* orthorhombic ZrIrZn intermetallic (Cmcm, no. 63), (021) slab: r2SCAN meta-GGA surface energy 1.83 J/m²
* tetragonal VNaK2OF5 (I4mm, no. 107): r²SCAN+U theoretical band gap 2.33 eV
* tetragonal tantalum vanadium oxide TaVO4 (I4_1md, no. 109): r2SCAN meta-GGA density 7.42 g/cm³, energy above competing phases -35 meV/atom, cohesive energy 6.94 eV/atom
* cubic Pr12Ni6Tl intermetallic (Im-3, no. 204), (411) slab, spin-restricted: r2SCAN meta-GGA work function 2.79 eV
* monoclinic TlLiHPO3 (C2, no. 5): G0W0 with spin-orbit coupling theoretical band gap 6.16 eV
* tetragonal CaFe4Al8 intermetallic (I4/mmm, no. 139): r2SCAN meta-GGA volume 14.8 Å³ per atom
* monoclinic strontium tungsten oxide SrW2O6(021) slab (C2/m, no. 12): r2SCAN meta-GGA surface energy 0.96 J/m²
* Sc2SnN (P63/mmc): r²SCAN+rVV10 bulk modulus 121 GPa
* SrMg2P2 (P-3m1): diffusion Monte Carlo on cohesion (with LDA's fixed nodes) cohesive energy by diffusion Monte Carlo 3.42 eV per atom
* ZrTiC (Pmmn), (011) surface: r2SCAN meta-GGA work function 3.54 eV
* orthorhombic CoSn4 intermetallic (Ccce, no. 68): PBEsol+DMFT at 600 K with a fixed double counting magnetic ions' share of the states at the poorer edge of the gap by DMFT, taken as 0 if there is no gap or a wide band sets it 0.00 %
* cubic YF3 (yttrium trifluoride) (Pm-3m, no. 221), (110) slab: r²SCAN+rVV10 surface energy 0.86 J/m²
* rhombohedral Hf4C3N (R-3m, no. 166): r2SCAN meta-GGA volume 12.3 Å³ per atom
* hexagonal Fe6Ge2B (P-62m, no. 189): r2SCAN meta-GGA volume 11.4 Å³ per atom
* trigonal lithium terbium arsenide Li3TbAs2 (P-3m1, no. 164): r2SCAN meta-GGA density 5.20 g/cm³, energy above competing phases -5 meV/atom
* tetragonal Zn4SeS3 (I-42m, no. 121): r2SCAN meta-GGA magnetic moment 0.00 μB per atom